gaseous LaF2, name: lanthanum difluoride | B2GP-PLYP-D3(BJ)//ωB97X-D3(BJ) (remark: not checked against measurements) | vertical electron affinity 0.96 eV